Q: What does r2SCAN give for rhombohedral CsPbF₃?
A: The electrons per atom (filled shells, Cs 5p) is 5.9, the band centre from the valence band top (filled shells, Cs 5p) is -7.14 eV, the electrons per atom (filled shells, Pb 6s) is 1.8, the band centre from the valence band top (filled shells, Pb 6s) is -5.31 eV, the electrons per atom (filled shells, Pb 6p) is 0.7 and the band centre from the valence band top (filled shells, Pb 6p) is -3.94 eV.

Q: What does r2SCAN+rVV10 give for the 121Sb Mössbauer spectrum of cubic Na3SbSe4 in I-43m?
A: The isomer shift against InSb (Sb) is 1.49 mm/s and the quadrupole coupling (Sb) is 0.00 mm/s.

Q: What does r2SCAN+U give for orthorhombic CoF₂ in Pnma?
A: The energy above hull is 42 meV/atom and the density is 4.46 g/cm³.
Experiment gives CoF2 (P42/mnm) a density of 4.46 g/cm³ (298 K).

Q: What does r2SCAN give for orthorhombic ScPdSi in Pnma?
A: The field gradient Vzz (Sc) is -0.70 ×10²¹ V/m², the field gradient's asymmetry (Sc) is 0.69, the quadrupole coupling size (Sc) is 3.74 MHz, the highest NQR line (Sc) is 0.761 MHz, the field gradient Vzz (Si) is 1.54 ×10²¹ V/m² and the field gradient's asymmetry (Si) is 0.73.

Q: What does r2SCAN+rVV10 shifted to the HSE06 gap give for tetragonal Cs₅CoO₂Te in P4/mmm?
A: The refractive index at 589 nm (across c) is 2.44 and the refractive index at 589 nm (along c) is 2.00.

Q: What does r2SCAN give for tetragonal Pt₄Cu₁₅Au in P4/mmm?
A: The states at the Fermi level is 0.31 per eV per atom.

Task: estimate the r2SCAN+U result for monoclinic Ag₂NiRhF₈ in P2/m.
Answer: magnetisation 0.070 T and spin polarisation at Fermi level 99 %

Task: estimate the r2SCAN+rVV10 result for In5S4 in Pa-3.
Answer: distance to the next valence band 0.00 eV

Task: estimate the r2SCAN result for Lu5Pt3 in P63/mcm.
Answer: absorption of a small sphere in water (400 to 700 nm) 21 μm²/μm³ and absorption of a small sphere in water (700 to 1350 nm) 4.7 μm²/μm³

Task: estimate the r2SCAN+rVV10 shifted to the HSE06 gap result for monoclinic AgCdBr₃ in P2₁/m.
Answer: onset of direct absorption at 1 per μm 3.41 eV, calculated onset above band gap 0.72 eV, onset of direct absorption at 10 per μm 4.14 eV, direct absorption at 589 nm 0.00 per μm and efficiency of an ideal solar cell 0.5 μm thick by direct absorption 2.7 %

Q: What does r2SCAN give for tetragonal NbRu₃Ga₂ in P4/mmm?
A: The interband ε2 (0.5 eV) is 24, the interband ε2 (0.75 eV) is 12, the interband ε2 (1 eV) is 13, the interband ε2 (1.25 eV) is 11, the interband ε2 (1.5 eV) is 17 and the interband ε2 (2 eV) is 25.

Q: What does r2SCAN give for orthorhombic CuNbS₃ in Cmcm?
A: The field gradient Vzz (Cu) is -5.58 ×10²¹ V/m², the field gradient's asymmetry (Cu) is 0.43, the quadrupole coupling size (Cu) is 29.7 MHz, the highest NQR line (Cu) is 15.3 MHz, the field gradient Vzz (Nb) is 2.71 ×10²¹ V/m² and the field gradient's asymmetry (Nb) is 0.66.

Task: estimate the HSE06 result for BaSr6Bi3Fe3O16 in I4mm.
Answer: calculated band gap 0.00 eV

Task: estimate the r2SCAN result for orthorhombic Fe₂C in Pbcn.
Answer: site moments (Fe) 1.97 μB and site moments (C) -0.16 μB

Q: What does r2SCAN+rVV10 give for triclinic C₇H₁₀CuO₁₀ in P1̄?
A: The nearest neighbours (H–O) is 0.97 Å, the nearest neighbours (H–C) is 1.08 Å, the nearest neighbours (C–O) is 1.23 Å and the nearest neighbours (Cu–O) is 1.89 Å.

Q: What does r2SCAN+rVV10 give for monoclinic Rb₂PuI₄Br₂ in C2/m?
A: The electron mass (at 2° from a) is 19 m_e.

Q: What does r2SCAN give for orthorhombic CaLaGa₂ in Amm2?
A: The electrons per atom (filled shells, Ga 4p) is 2.5 and the band centre from the Fermi level (filled shells, Ga 4p) is -1.47 eV.

Q: What does r2SCAN give for monoclinic Ag₆GaAl₅ in C2/m?
A: The mean Bader charge (Ag) is -0.62 e, the mean Bader charge (Ga) is -0.19 e and the mean Bader charge (Al) is 0.78 e.

Q: What does r2SCAN give for monoclinic Sr₃Zn₃In in C2/m?
A: The plasma frequency is 2.93 eV, the rms Fermi velocity is 3.93 ×10⁵ m/s, the resistivity times mean free path is 24.6 ×10⁻¹⁶ Ω m², the lowest plasma frequency is 1.84 eV, the highest plasma frequency is 3.66 eV and the resistivity times mean free path along best axis is 16.4 ×10⁻¹⁶ Ω m².

Q: What does r2SCAN give for orthorhombic CeZn₃As₃ in Ama2?
A: The magnetic moment is 0.00 μB per atom.

Task: estimate the r2SCAN result for tetragonal BaSrCd₂F₈ in I4̄.
Answer: electrons per atom (filled shells, Ba 5p) 5.9, band centre from the valence band top (filled shells, Ba 5p) -8.04 eV, electrons per atom (filled shells, Cd 4d) 10, band centre from the valence band top (filled shells, Cd 4d) -4.54 eV, electrons per atom (filled shells, F 2p) 5.8 and band centre from the valence band top (filled shells, F 2p) -1.01 eV

Task: estimate the r2SCAN shifted to the HSE06 gap result for rhombohedral LuGa(BO₃)₂ in R3̄.
Answer: refractive index at long wavelengths 1.79, electronic permittivity 3.21, refractive index at 589 nm 1.81, birefringence at long wavelengths 0.061, birefringence at 589 nm 0.064 and Abbe number 67

Q: What does r2SCAN+rVV10 give for Rb2MnPo2S6 in P63/mcm?
A: The field gradient Vzz (Rb) is -5.81 ×10²¹ V/m², the field gradient's asymmetry (Rb) is 0.00, the quadrupole coupling size (Rb) is 18.8 MHz, the highest NQR line (Rb) is 9.38 MHz, the field gradient Vzz (Mn) is 0.186 ×10²¹ V/m² and the field gradient's asymmetry (Mn) is 0.00.

Task: estimate the r2SCAN result for tetragonal La₂FeN₂ in I4/mmm.
Answer: wavelength (dip in reflectance) 610 nm and reflectance (dip in reflectance) 26 %

Q: What does r2SCAN give for monoclinic NbO₂F in Cc?
A: The electron effective mass is 0.81 electron masses.

Q: What does r2SCAN give for tetragonal ZrPd₁₅Sn₄ in P4/mmm?
A: The absorption of a small sphere in water (400 to 700 nm) is 13 μm²/μm³ and the absorption of a small sphere in water (700 to 1350 nm) is 2.8 μm²/μm³.

Q: What does r2SCAN give for K(H2SO4)(HSO4) in P21/c?
A: The field gradient Vzz (K) is -1.27 ×10²¹ V/m², the field gradient's asymmetry (K) is 0.26, the quadrupole coupling size (K) is 1.85 MHz and the highest NQR line (K) is 0.934 MHz.

Task: estimate the r2SCAN result for tetragonal La₂Au₄Ge₃Sb in P4̄m2.
Answer: volume 22.1 Å³ per atom

Task: estimate the HSE06 result for hexagonal KZnAs in P6̄m2.
Answer: calculated band gap 1.13 eV

Q: What does r2SCAN+rVV10 give for MgCd3Cl8 in R-3m?
A: The electron mass (in the ab plane) is 0.38 m_e and the electron mass (along c) is 0.46 m_e.

Task: estimate the r2SCAN+rVV10 result for monoclinic RbGeCl₃ in P2₁/m.
Answer: hole mass (at 2° from a) 1.3 m_e, hole mass (along b) 4.0 m_e and hole mass (at 2° from the normal to the ab plane) 8.9 m_e

Q: What does HSE06 give for NaMnGeF5 in C2/c?
A: The calculated band gap is 4.88 eV.